DFT results

| formula | space group | method | result |
|---|---|---|---|
| monoclinic NaScC₂N₄ | P2/m | r2SCAN meta-GGA | electronic dielectric constant 4.20 |
| monoclinic NbBiO₄ | P2/c | HSE06 hybrid DFT | electronic dielectric constant 5.81; min ω_opt(Γ) 46 cm⁻¹; highest optical phonon frequency for q → 0 including the nonanalytic term 800 cm⁻¹ |